Computed values

Formula & Space group & System & Theory & Remark & Result \\
\hline
O vacancy near the interface of nitrided SiO2 on Si(001) & - & 0.2 Å into the amorphous SiO2 from interface 1, total charge 0, reaction: Si-Si + H2 → Si-H + H-Si & r2SCAN+rVV10 & one path at one site in one model; an end point may not be fully relaxed; not checked against measurements & energy change from the isolated neutral site and gaseous H$_2$ to the initial state 0.52 eV; relative energy of the transition state (zero: separated neutral site and H$_2$ gas molecule) 1.98 eV; energy of the reaction-path end point relative to the neutral site and H$_2$ at infinite separation 0.21 eV \\
gas-phase reaction HfCl2(OH)2 → HfCl2(OH) + OH & - & - & PBE0-D3(BJ) & - & d(Hf-O) to the leaving ligand in the reactant 1.886 Å; Σ(Wiberg-Mayer bond orders) to the leaving ligand 1.09; k$_{rel}$ (relaxed force constant) of the bond undergoing dissociation 326 N/m; Q$_{Bader}$(L), L = leaving ligand, reactant geometry -0.64 e; bond snapping energy (electronic, unrelaxed fragments) 572 kJ mol⁻¹ \\
dehydrated amorphous SiO$_2$ with strained, exposed Si sites and 1.4 free OH/nm² & - & surface Si atom (bonded to 3 O, and to O of the adsorbate; 1.5 Å below the adsorbate-free surface's top heavy atom) beside reacted tBuCOOH (split into C5H9O2 (on Si) and H (on O)), areal coverage of 0.69 per square nanometer & HSE06 ΔSCF on r2SCAN+rVV10 geometries & its lab check passed, but had no case like this; one small patch, and a learned potential made the glass; the surface is metastable, as it has a lower form; other products may be lower & Si 2p3/2 core-level binding energy (CLBE, from the surface's pre-adsorption vacuum level, aligned to one measured peak) 109.17 eV; XPS chemical shift of Si 2p3/2 from the substrate component 0.32 eV \\
ZrO$_2$ & P4$_2$/nmc, #137 & Na on the Zr site & hybrid DFT (HSE06) & - & 0–0 transition energy for electron capture starting from charge state +3 4.71 eV; Franck–Condon relaxation energy on electron trapping by the +3 charge state 1.49 eV; average vibrational quantum for electron capture by a centre of charge +3 77 meV; HR factor S, lower limit (e⁻ capture, charge state +3) 19.4; classical barrier for nonradiative electron capture in the +3 charge state 1.75 eV; peak photon energy emitted if electron capture by the +3 charge state is radiative 3.22 eV \\
reduced-density amorphous InGaZnO$_4$ (ρ = 4.75 g cm⁻³) & - & O atom (neighbours Zn at 1.89 Å (which has 3 O), Ga at 1.92 Å (4 O), Ga at 2.13 Å (5 O), In at 2.22 Å (5 O); 1.81 Å from the defect) at an O vacancy (charge +2; the missing O was bonded to 1 In, 1 Ga and 2 Zn; nearest metals Zn at 2.0 Å, Ga at 2.1 Å, Zn at 2.1 Å, In at 2.9 Å and Zn at 3.1 Å) & LAK ΔSCF on r2SCAN geometries & not checked against measurements; a learned potential made the glass; without the cell's charged background, about 0.2 eV higher per unit of positive charge & O 1s BE shift vs. mean O BE of the defect-free film 0.83 eV \\
ferroelectric orthorhombic HfO$_2$ & - & Ru$_\text{i}$ migration, path: the lowest for long-range travel along one line, charge +2 & hybrid DFT (HSE06) & a doubtful electronic state; not checked against measurements & E$_m$ 3.80 eV \\
the reaction H2* → 2 H* on Ru(0001) precovered with 5.9 C2H5 per nm² & - & 1.02 nm² cell & harmonic transition-state theory on optB88-vdW//rev-vdW-DF2 & the same calculation in rev-vdW-DF2 missed its lab check on clean surfaces' barriers; a stray imaginary mode, so a lower structure may lie near; an adsorbed state may be short-lived; getting through the layer probably has a higher barrier; no saddle, as the path falls straight to the products & log10 of the rate constant of the forward reaction in s⁻¹ at 200 °C 10.6; log10 of the rate constant of the forward reaction in s⁻¹ at 300 °C 10.6; log10 of the rate constant of the forward reaction in s⁻¹ at 400 °C 10.6 \\
amorphous Ta2O5 with 4.7 OH per nm² & - & reaction O-H* + MoCl5 → O-MoCl4* + HCl, 1.27 nm² cell, gas at 10 Pa & transition-state theory on r2SCAN+rVV10 & this method missed its lab check on sticking probabilities; a higher saddle may lie on the way; includes a surface proton's move; one patch of a glass that a learned potential made; other bonds change too; the slab has a lower form; with estimated vibrations & activation energy of the reaction from the adsorbed state, from the local Arrhenius slope at 250 °C 0.42 eV; log10 of the frequency factor for reaction of the adsorbed molecule in s⁻¹ at 250 °C 14.0; lg(k/s⁻¹) for the reaction starting from the adsorbed state, 250 °C 10.0 \\
bare Ru(0001) surface relative to amorphous HfO$_2$ with 6.7 OH nm⁻² & - & initial uptake of tetrakis(tert-butoxo)hafnium after the inhibitor butylphosphonic acid (100 Pa; a full layer wherever it stays), P$_{prec}$ = 10 Pa & transition-state theory on r2SCAN+rVV10 (no better than guessing on published processes) & this method missed its lab check on sticking probabilities; first steps on ideal surfaces, not a film's selectivity; one patch of a glass that a learned potential made; this approach missed its lab check on selectivity; uptake on HfO2 is rough; uptake on Ru(0001) may be too low & log10 of the ratio of the uptake rate on Ru(0001) to that on HfO$_2$ at 150 °C -42.4; log10 of the ratio of the uptake rate on Ru(0001) to that on HfO$_2$ at 250 °C -34.0 \\
bare Si(001)-2×1 & - & band of the bend of SiH bonded to two Cl and Si (the lower in wavenumber of 2 such; one mode per cell) at the reacting site after the step SiH2Cl2(g) → SiHCl2* + H* (at the two atoms of one dimer (bare Si and bare Si)), slab model with a cell area of 2.4 nm² & DFT (PBEsol) & not checked against measurements; the product may have lower forms; rough, from few k-points & integrated IR absorption intensity per cell, summed over both in-plane polarisations 87 km/mol \\
AlH⁻ formation by electron attachment to gas-phase Al(O)H with loss of a neutral oxygen atom & - & - & ωB97M-V//ωB97X-D3(BJ) & not checked against measurements & thermochemical threshold at 0 K 5.04 eV \\
Rh$_2$Si & Pnma, #62 & (110) face, outer planes as cut: Rh/Rh/Rh/Rh at depths of 0.0/0.4/0.6/1.0 Å, axes: 5.5 × 3.9 × 7.4 Å & optB88-vdW//rev-vdW-DF2 & not checked against measurements & electron work function 4.83 eV \\
gas-phase reaction between In(CH$_3$)$_3$ and SiCl$_2$ yielding the insertion product In(SiCl$_2$CH$_3$)(CH$_3$)$_2$ & - & - & ωB97X-D3(BJ) & - & R_In–C (reacting bond in reactant 1) 2.15 Å; Mayer bond order of the reacting In-C bond in the first reactant 1.03; Hirshfeld atomic charge on indium in reactant 1 0.60 e \\
Cu self-diffusion along the Σ27 (115)[1-10] symmetric tilt grain boundary in fcc Cu & - & - & DFT (PBEsol) & the same calculation in r2SCAN missed its lab check & vacancy migration barrier along [1$\bar{1}$0] (Cu vacancy) 0.37 eV; vacancy migration barrier along [55$\bar{2}$] (Cu vacancy) 0.66 eV; E$_m$(Cu_i) along [1$\bar{1}$0], self-interstitial 0.35 eV \\
Co(iPr-dad)2 adsorbed on Co/Si-terminated CoSi(100) & - & iPr-dad: 1,4-diisopropyl-1,4-diazabutadiene & RPBE//rev-vdW-DF2 & the same calculation in rev-vdW-DF2 missed its lab check; an adsorbed state has a lower form, perhaps behind a barrier & ΔE$_{ads}$ (negative for stable adsorption) 0.75 eV; E$_{form}$ using solid Co and CH$_4$, NH$_3$ and H$_2$ gases as references 20.38 eV \\
amorphous In-Ga-Zn oxide (In:Ga:Zn = 1:3:2) & - & O atom (bonded to 2 Ga and 1 Zn at 1.83 to 1.96 Å) (the higher in coupling of 2 such), defect-free, quenched sample 7 & DFT (r2SCAN) & such values missed their lab check; a learned potential made the glass & ¹⁷O QCC (C_Q) 5.12 MHz; quadrupolar asymmetry 0.63 \\
a 5-atom Pt cluster on bare ZrN(100) & - & lowest form found, unreacted with the surface & RPBE & the same calculation in r2SCAN+rVV10 missed its lab check; a larger cell may hold a lower, longer shape & binding energy per atom relative to isolated adatoms (positive = bound) 0.27 eV; energy per atom above the bulk-metal reference 0.18 eV; per-atom atomisation energy of the adsorbed cluster into gas-phase atoms, leaving the clean slab 4.65 eV; binding energy relative to separate adsorbed clusters of 3 and 2 atoms (positive if bound) 0.68 eV \\
a-InGaZnO (In:Ga:Zn = 4:2:3) & - & O atom (bonded to 2 In and 2 Zn; 3.29 Å from the defect) at interstitial H (charge +1; as a hydroxyl; nearest metals Zn at 2.4 Å, In at 2.4 Å, In at 2.7 Å, In at 2.8 Å and In at 3.0 Å) & LAK on r2SCAN geometries & such values missed their lab check; a learned potential made the glass & ¹⁷O QCC (C_Q) -1.72 MHz \\
gas-phase reaction Ru(EtCp)Et(CO)2 + NH3 → RuEt(NH2)(CO)2 + EtCpH & - & - & ωB97M(2)//PBE0-D3(BJ) & not checked against measurements & ΔH(298 K) of reaction 233.8 kJ mol⁻¹ \\
Ge-doped monoclinic ZrO$_2$ (P21/c) with 3.12% of cation sites substituted & - & σ = 0, single SQS configuration, Zr$_{31}$GeO$_{64}$ & HSE06 on r2SCAN+rVV10 geometries & not checked against measurements & energy relative to the polar o-phase (Pca2_1) -59.2 meV per formula unit \\
anatase TiO$_2$ supercell of 8 formula units with 2 Sc and 2 Ta substituting for Ti & - & minimum-energy configuration among those examined, no residual stress, sp. gr. P$\bar{1}$, anatase parent-cell axes (a ≤ b) & r2SCAN+rVV10 & this method missed its lab check & soft-mode frequency along the a axis 55 cm⁻¹; frequency of the soft mode polarized along b 119 cm⁻¹; soft-mode frequency along the c axis 368 cm⁻¹; ratio of the soft-mode dielectric strength to the ionic permittivity along a 0.22; soft-mode fraction of the ionic dielectric tensor component ε$_{ion}$,bb 0.50; fractional soft-mode contribution to ε$_{ion}$ along c 0.43 \\
amorphous oxide of In and Ga in the atomic ratio 1:5 & - & Ga atom (bonded to 4 O; 2.52 Å from the defect) at interstitial H (charge -1; as a hydroxyl; nearest metals Ga at 2.5 Å, Ga at 2.5 Å, Ga at 2.7 Å, Ga at 3.0 Å and Ga at 3.1 Å) & DFT (r2SCAN) & not checked against measurements; a learned potential made the glass; metals trap two of the electrons, and in HSE06 such forms are almost never as stable as charge +1; includes a lasting rearrangement of the glass; without the cell's charged background, about 0.2 eV higher per unit of positive charge; with the core hole its sign may differ & Ga 1s XPS binding energy shift (initial-state approximation) referenced to the mean of all Ga sites in the defect-free film 0.01 eV; ΔE$_B$(Ga 1s, initial state) with respect to the same site in the defect-free cell -0.03 eV \\
gas-phase reaction SiCl3(NiPr2) → SiCl3 + NiPr2 & - & - & ωB97M(2)//PBE0-D3(BJ) & not checked against measurements & reaction enthalpy for bond cleavage at 298 K 408.4 kJ mol⁻¹ \\
a-Si$_3$N$_4$ with 4.3 NH$_2$/nm² and 4.3 NH/nm² & - & reaction N-H* + MoOF4 → N-MoOF3* + HF at a full inhibitor layer of acetylacetone (enol) (bound by Hacac + NH2* → C5H7O2* + NH3; 3.4 per nm²), 10 Pa gas pressure, 1.16 nm² cell & transition-state theory on HSE06-D3(BJ)//r2SCAN+rVV10 & not checked against measurements; from a constrained structure, not a true saddle; its edge-sharing tetrahedra may be unusually reactive; one patch of a glass that a learned potential made; the slab has a lower form; with estimated vibrations & activation energy of the reaction from the adsorbed state, from the local Arrhenius slope at 400 °C 1.93 eV; lg(k/s⁻¹) for the reaction starting from the adsorbed state, 400 °C -1.2; lg(k$_{rev}$/s⁻¹), T = 400 °C 10.5; log10 of the reactive uptake coefficient at 400 °C -8.6 \\